First-principles data

Task: estimate the RPBE//rev-vdW-DF2 result for H2O2 on O-precovered Rh(111) (11.9 O/nm²) (1.01 nm² surface supercell) (remark: the same calculation in rev-vdW-DF2 missed its lab check on clean surfaces).
Answer: adsorption energy (negative if bound) -0.04 eV

Q: What does ωB97M-V//r²SCAN+rVV10 give for W(NtBu)2(NMe2)2 adsorbed on α-cristobalite SiO2(101) with 4.9 F per nm² (undissociated, 0.61 molecules/nm²) (remark: not checked against measurements)?
A: The adsorption energy (negative if bound) is -0.73 eV.

Q: What does RPBE//rev-vdW-DF2 give for CH3/Ru(0001) precovered with dmbd at a density of 1.3 nm⁻² (1.59 nm² cell, dmbd: 2,3-dimethylbutadiene) (remark: the same calculation in rev-vdW-DF2 missed its lab check on clean surfaces)?
A: The adsorption energy (negative if bound) is -1.63 eV.

Q: What does RPBE//rev-vdW-DF2 give for AlH2(acac) adsorbed on Al/Cu-terminated η2-CuAl(001) (axes b < c < a) (acac: acetylacetonate) (remark: the same calculation in rev-vdW-DF2 missed its lab check)?
A: The adsorption energy (negative if bound) is -1.10 eV and the formation energy (against Al(s), CH4(g), H2O(g) and H2(g)) is 4.08 eV.

Task: estimate the optB88-vdW//rev-vdW-DF2 result for I adatom on Co/Si-terminated CoSi(100) pre-dosed with CH2CHCH2 at 3.4 nm⁻² (1.17 nm² surface supercell) (remark: the same calculation in rev-vdW-DF2 missed its lab check on clean surfaces).
Answer: adsorption energy (negative if bound) -2.76 eV and change in adsorption energy from the clean surface (positive if weaker) -0.07 eV

Task: estimate the rev-vdW-DF2 result for Si2Cl6 on EtCp-precovered (1.9 nm⁻²) Ni/Si-terminated NiSi(111) (1.54 nm² surface supercell) (remark: this method missed its lab check on clean surfaces).
Answer: adsorption energy (negative if bound) -0.61 eV

Task: estimate the RPBE//rev-vdW-DF2 result for AlBr on the Al-terminated (110) surface of D0₂₃ ZrAl3 (remark: the same calculation in rev-vdW-DF2 missed its lab check; some starts fell apart, so it may be short-lived).
Answer: adsorption energy (negative if bound) -1.64 eV and formation energy (against Al(s), HBr(g) and H2(g)) -1.33 eV

Task: estimate the HSE06-D3//r²SCAN+rVV10 result for GeH4 adsorbate on a bare m-HfO2(001) slab (undissociated, 0.95 molecules/nm²) (remark: not checked against measurements; the surface is metastable, as it has a lower form; at best metastable, as a reacted form is lower in r2SCAN+rVV10).
Answer: adsorption energy (negative if bound) -0.60 eV

Task: estimate the RPBE//rev-vdW-DF2 result for the H2O adsorbate on Mo(321) precovered with acetylacetonate (acac) at an areal density of 1.8 nm⁻² (1.67 nm² cell, acac: acetylacetonate) (remark: the same calculation in rev-vdW-DF2 missed its lab check on clean surfaces; the layer has a lower arrangement that the search missed).
Answer: adsorption energy (negative if bound) 0.05 eV

Task: estimate the RPBE//rev-vdW-DF2 result for SiO on Si-terminated Mo3Si(110) with 17.7 preadsorbed Si atoms per nm² (1.35 nm² surface supercell) (remark: the same calculation in rev-vdW-DF2 missed its lab check on clean surfaces; the surface itself rearranges; the search may have missed a lower arrangement of the layer).
Answer: adsorption energy (negative if bound) -2.22 eV and change in adsorption energy from the clean surface (positive if weaker) -0.06 eV

Task: estimate the rev-vdW-DF2//r²SCAN+rVV10 result for SiH(NMe2)3 adsorbed on a free monolayer of WS2 (coverage 0.72 per nm², intact) (remark: not checked against measurements).
Answer: adsorption energy (negative if bound) -0.58 eV

Q: What does optB88-vdW//rev-vdW-DF2 give for Ir(EtCp)(CO)2 adsorbed on Ir(111) precovered with 5.6 NH per nm² (1.61 nm² cell) (remark: the same calculation in rev-vdW-DF2 missed its lab check on clean surfaces; the layer rearranges into a higher form than its reference, and a lower one may exist; an adsorbate's ring lies on the surface, and has nearly left its metal; the layer has a lower arrangement that the search missed; the search may have missed a lower arrangement of the layer)?
A: The adsorption energy (negative if bound) is -2.63 eV and the change in adsorption energy from the clean surface (positive if weaker) is 0.95 eV.

Task: estimate the rev-vdW-DF2//r²SCAN+rVV10 result for Si(OEt)4 adsorbed on bare GaN(10-10) (undissociated, 0.55 molecules/nm²) (remark: not checked against measurements; partly dissociated, with a bond stretched by over 18%).
Answer: adsorption energy (negative if bound) -3.10 eV

Q: What does ωB97M-V//r²SCAN+rVV10 give for HNMe2 adsorbed on diamond(111), with one H on each top C atom (undissociated, 1.14 molecules/nm²) (remark: not checked against measurements)?
A: The adsorption energy (negative if bound) is -0.34 eV.

Task: estimate the RPBE//rev-vdW-DF2 result for adsorbed AlF2I on Al-terminated Ni2Al3(10-11) (remark: the same calculation in rev-vdW-DF2 missed its lab check).
Answer: adsorption energy (negative if bound) -2.03 eV and formation energy (against Al(s), HF(g), HI(g) and H2(g)) -5.26 eV

Task: estimate the r²SCAN+rVV10//rev-vdW-DF2 result for CH3F adsorbed on the Co/Si termination of CoSi2(110) (remark: the same calculation in rev-vdW-DF2 missed its lab check).
Answer: adsorption energy (negative if bound) -0.37 eV and formation energy (against CH4(g), HF(g) and H2(g)) 0.83 eV